{"compound": "4H-SiC", "system": "boron-oxygen pair (B_C–O_C), 4H polytype, charge 0, Cs symmetry, atom: the defect's B, with 4 Si as neighbours", "method": "r2SCAN", "Einstein frequency along the stiffest axis (all other atoms fixed) [cm⁻¹]": 843, "Einstein wavenumber along the intermediate principal axis (all other atoms fixed) [cm⁻¹]": 817, "single-atom vibrational frequency in the softest direction with all other atoms frozen [cm⁻¹]": 734}